[ωB97M-V/SMD//B3LYP-D4] the aqueous cleavage of the Ta-O bond of TaO(OH)2-OTaO(OH)2 (a cluster model of Ta2O5) by HF2⁻, 6 further explicit waters, etchant at 1 mol/L, a path on which the metal first binds the new group (remark: this method missed its lab check; the change with temperature is unreliable; rough, as its top isn't a saddle; the metal has fewer neighbors than in many solids, so may react far more easily than its film; the metal may hold too few waters; ωB97M-V's barriers on metals are below measured ones; forms with a further bridge, which can be much lower, were left out): activation free energy at 80 °C (largest rise from the reactants or any earlier minimum) = 68.8 kJ mol⁻¹, base-10 logarithm of the per-bond Eyring rate in s⁻¹ at 80 °C and an etchant concentration of 1 mol L⁻¹ = 2.7
[ωB97M-V/SMD//B3LYP-D4] breaking of the Mo-O bond in a cluster model of MoO₃, MoO₂(OH)-OMoO₂OH, on reaction with HF₂⁻ in the aqueous phase, no further explicit waters, etchant at 1 mol/L, a path on which the metal first binds the new group (remark: this method missed its lab check; the change with temperature is unreliable; another path, with a much lower barrier, may be taken instead; the metal has fewer neighbors than in many solids, so may react far more easily than its film; the metal may hold too few waters; with so few waters the barrier may be far off; ωB97M-V's barriers on metals are below measured ones; forms with a further bridge, which can be much lower, were left out): activation free energy at 80 °C (largest rise from the reactants or any earlier minimum) = 11.7 kJ mol⁻¹, base-10 logarithm of the per-bond Eyring rate in s⁻¹ at 80 °C and an etchant concentration of 1 mol L⁻¹ = 11.1
[ωB97M-V/SMD//B3LYP-D4] oxidation of the Si–Ge bond in the SiGe cluster model Si(OH)₃-Ge(SiH₃)₃ by HO₂⁻ in water, reactants plus 3 explicit H2O, etchant conc. 1 M, multistep oxidative route (remark: this method missed its lab check; the change with temperature is unreliable; another path, with a much lower barrier, may be taken instead; ωB97M-V's barriers for Ge and SiGe are far above those from measured etch rates): activation free energy at 80 °C (largest rise from the reactants or any earlier minimum) = 47.6 kJ mol⁻¹, base-10 logarithm of the per-bond Eyring rate in s⁻¹ at 80 °C and an etchant concentration of 1 mol L⁻¹ = 5.8
[ωB97M-V/SMD//B3LYP-D4] aqueous reaction of water with the SiO₂ model cluster Si(OSiH₃)(OH)₂-OSiH₃ that breaks the Si–O bond, microsolvated by 6 additional waters, in pure water, associative channel (remark: this method missed its lab check; the change with temperature is unreliable): activation free energy at 80 °C (largest rise from the reactants or any earlier minimum) = 89.0 kJ mol⁻¹, lg(k/s⁻¹) per bond from Eyring theory in pure H2O at 80 °C = -0.3, activation free energy at 160 °C (largest rise from the reactants or any earlier minimum) = 107.1 kJ mol⁻¹, lg(k/s⁻¹) per bond from Eyring theory in pure H2O at 160 °C = 0.0
[ωB97M-V/SMD//B3LYP-D4] breaking of the Si-O bond in a cluster model of SiO₂, Si(OSiH₃)F₂-OSiH₃, on reaction with H₃PO₄ in the aqueous phase, explicit solvation by 4 further H2O, 1 mol dm⁻³ etchant, by an associative mechanism (remark: this method missed its lab check; the change with temperature is unreliable): activation free energy at 80 °C (largest rise from the reactants or any earlier minimum) = 67.2 kJ mol⁻¹, base-10 logarithm of the per-bond Eyring rate in s⁻¹ at 80 °C and an etchant concentration of 1 mol L⁻¹ = 2.9, activation free energy at 160 °C (largest rise from the reactants or any earlier minimum) = 83.9 kJ mol⁻¹, base-10 logarithm of the per-bond Eyring rate in s⁻¹ at 160 °C and an etchant concentration of 1 mol L⁻¹ = 2.8
[ωB97M-V/SMD//B3LYP-D4] reaction in which two HF molecules split the Si–O bond of Si(CH₃)(OH)₂–OSi(OH)₃ (a cluster model of a low-dielectric-constant organosilicate) in water, 3 additional explicit water molecules, 1 M preassociated etchant, associative pathway (remark: this method missed its lab check; the change with temperature is unreliable): activation free energy at 80 °C (largest rise from the reactants or any earlier minimum) = 78.3 kJ mol⁻¹, log10 of the pseudo-first-order Eyring rate constant per bond in s⁻¹ at 80 °C and 1 mol/L preassociated etchant = 1.3
[ωB97M-V/SMD//B3LYP-D4] the aqueous cleavage of the Ge-Ge bond of GeH2(GeH3)-GeH3 (a cluster model of germanium) by F⁻, 4 further explicit waters, etchant at 1 mol/L, direct path with no adduct (remark: this method missed its lab check; the change with temperature is unreliable; ωB97M-V's barriers for Ge and SiGe are far above those from measured etch rates): activation free energy at 80 °C (largest rise from the reactants or any earlier minimum) = 163.7 kJ mol⁻¹, base-10 logarithm of the per-bond Eyring rate in s⁻¹ at 80 °C and an etchant concentration of 1 mol L⁻¹ = -11.3
[ωB97M-V/SMD//B3LYP-D4] Ge-Ge bond of the germanium cluster model GeH₂(OH)-GeH₃ undergoing oxidation by H₂O₂ plus HCl in aqueous solution, 1 mol dm⁻³ preassociated etchant, 3 further water molecules treated explicitly, oxidation in more than one elementary step (remark: this method missed its lab check; the change with temperature is unreliable; probably too high, as this functional overestimates saddles with a long O-O bond; ωB97M-V's barriers for Ge and SiGe are far above those from measured etch rates): free energy of activation ΔG_act (80 °C, max. rise from reactants or any prior minimum, even off-path) = 118.4 kJ mol⁻¹, log10 of the pseudo-first-order Eyring rate constant per bond in s⁻¹ at 80 °C and 1 mol/L preassociated etchant = -4.6
[ωB97M-V/SMD//B3LYP-D4] aqueous-phase rupture of the Ge–O linkage in Ge(OH)₃-OSiH₃, a cluster mimicking the oxide on SiGe, by the HF₂⁻ anion, explicit solvation by 2 further H2O, 1 mol dm⁻³ etchant, by an associative mechanism (remark: this method missed its lab check; the change with temperature is unreliable): activation free energy at 80 °C (largest rise from the reactants or any earlier minimum) = 45.6 kJ mol⁻¹, base-10 logarithm of the per-bond Eyring rate in s⁻¹ at 80 °C and an etchant concentration of 1 mol L⁻¹ = 6.1
[ωB97M-V/SMD//B3LYP-D4] Zn–O cleavage by HCl(aq) in Zn(OH)(H₂O)₂–OGa(OH)₂(H₂O) (In, Ga, Zn or Sn oxide model cluster, e.g. for IGZO or ITO), reactants plus 3 explicit H2O, preformed etchant complex conc. 1 M, incoming group attaches to the metal first (remark: this method missed its lab check; the change with temperature is unreliable; the metal has fewer neighbors than in many solids, so may react far more easily than its film; the metal may hold too few waters; ωB97M-V's barriers on metals are below measured ones; forms with a further bridge, which can be much lower, were left out): activation free energy at 80 °C (largest rise from the reactants or any earlier minimum) = 21.6 kJ mol⁻¹
[ωB97M-V/SMD//B3LYP-D4] reaction Ti(OH)₃-OTi(OH)₃ + CH3COOH (aq, Ti-O cleavage, TiO₂ cluster model), 3 additional explicit water molecules, 1 M etchant, pathway in which the metal first binds the incoming group (remark: this method missed its lab check; the change with temperature is unreliable; rough, as its top isn't a saddle; B3LYP-D4 and ωB97M-V disagree, so the saddle may be misplaced; the metal has fewer neighbors than in many solids, so may react far more easily than its film; the metal may hold too few waters; ωB97M-V's barriers on metals are below measured ones; forms with a further bridge, which can be much lower, were left out): free energy of activation ΔG_act (80 °C, max. rise from reactants or any prior minimum, even off-path) = 49.3 kJ mol⁻¹, base-10 logarithm of the per-bond Eyring rate in s⁻¹ at 80 °C and an etchant concentration of 1 mol L⁻¹ = 5.6
[ωB97M-V/SMD//B3LYP-D4] the aqueous cleavage of the Si-O bond of SiF3-OSiH3 (a cluster model of SiO2) by F⁻, 2 further explicit waters, etchant at 1 mol/L, associative path (remark: this method missed its lab check; the change with temperature is unreliable): activation free energy at 80 °C (largest rise from the reactants or any earlier minimum) = 52.1 kJ mol⁻¹, base-10 logarithm of the per-bond Eyring rate in s⁻¹ at 80 °C and an etchant concentration of 1 mol L⁻¹ = 5.2
[ωB97M-V/SMD//B3LYP-D4] aqueous cleavage of the Si-H bond of SiH-H on an edge of a ten-atom cage cut from silicon and capped with H, as on a (100) face (a cluster model of silicon) by F⁻ with NH4⁺, microsolvated by 3 additional H2O, c(preassociated etchant) = 1 mol/L, direct path without an adduct (remark: this method missed its lab check; the change with temperature is unreliable; a lower path may exist): activation free energy at 80 °C (largest rise from the reactants or any earlier minimum) = 104.8 kJ mol⁻¹, log10 of the pseudo-first-order Eyring rate constant per bond in s⁻¹ at 80 °C and 1 mol/L preassociated etchant = -2.6
[ωB97M-V/SMD//B3LYP-D4] the aqueous cleavage of the Si-O bond of Si(NH2)(OH)2-OSiH3 (a cluster model of silicon oxynitride) by HO2⁻ (keeping its O-O bond), 3 further explicit waters, etchant at 1 mol/L, associative path (remark: this method missed its lab check; the change with temperature is unreliable): activation free energy at 80 °C (largest rise from the reactants or any earlier minimum) = 52.1 kJ mol⁻¹, base-10 logarithm of the per-bond Eyring rate in s⁻¹ at 80 °C and an etchant concentration of 1 mol L⁻¹ = 5.2
[ωB97M-V/SMD//B3LYP-D4] the aqueous cleavage of the Ti-O bond of Ti(OH)3-OTi(OH)3 (a cluster model of TiO2) by NH3, 3 further explicit waters, etchant at 1 mol/L, a path on which the metal first binds the new group (remark: this method missed its lab check; the change with temperature is unreliable; B3LYP-D4 and ωB97M-V disagree, so the saddle may be misplaced; the metal has fewer neighbors than in many solids, so may react far more easily than its film; the metal may hold too few waters; ωB97M-V's barriers on metals are below measured ones; forms with a further bridge, which can be much lower, were left out): activation free energy at 80 °C (largest rise from the reactants or any earlier minimum) = 45.1 kJ mol⁻¹, base-10 logarithm of the per-bond Eyring rate in s⁻¹ at 80 °C and an etchant concentration of 1 mol L⁻¹ = 6.2
[ωB97M-V/SMD//B3LYP-D4] the aqueous oxidation of the Ge-Si bond of GeH2(OH)-SiH3 (a cluster model of SiGe) by H2O2 with F⁻, 3 further explicit waters, etchant at 1 mol/L, its parts already together, multistep oxidation (remark: this method missed its lab check; the change with temperature is unreliable; ωB97M-V's barriers for Ge and SiGe are far above those from measured etch rates): activation free energy at 80 °C (largest rise from the reactants or any earlier minimum) = 90.7 kJ mol⁻¹, log10 of the pseudo-first-order Eyring rate constant per bond in s⁻¹ at 80 °C and 1 mol/L preassociated etchant = -0.5